First-principles data

Calculations on Mg2ZnO3 in C2/m (-2% biaxial strain in the (001) plane) with PBEsol yield a cell parameter a of 9.288 Å, a lattice constant b of 4.145 Å, a lattice parameter c of 6.042 Å, a D_calc of 4.856 g/cm3, a mean distance to the closest neighbouring atom of 2.069 Å and a shortest Mg nearest-neighbour distance of 2.064 Å.